HSE06 on r²SCAN geometries predicts that an In atom (neighbours O at 2.06, 2.11, 2.11, 2.20 and 2.23 Å; nearest metal Ga at 3.02 Å; 2.31 Å from the defect) at an O vacancy (charge +1; the missing O was bonded to 2 In and 1 Ga; nearest metals Ga at 1.7 Å, In at 2.3 Å, In at 2.3 Å, Ga at 3.3 Å and Zn at 3.3 Å) in InGaZnO4 in a low-density amorphous state at 4.75 g/cm³ (remark: a learned potential made the glass; this form is never the stable one in HSE06) has a s-projected atomic spin population (PAW sphere) of 0.010 electrons, a n_p↑ − n_p↓ within the atomic PAW sphere of 0.002 electrons and a spin-up minus spin-down d occupation in the atom's PAW sphere of 0.001 electrons.